First-principles data

scalar-relativistic r2SCAN run on neutral Fe atom interacting with a neutral Pd atom in vacuum, lowest electronic state found, head-on collision, by centre-of-mass energy (remark: not checked against measurements) finished: minimum interatomic separation R_min in a collision at 1000 eV = 0.603 Å, minimum interatomic separation R_min in a collision at 3000 eV = 0.4268 Å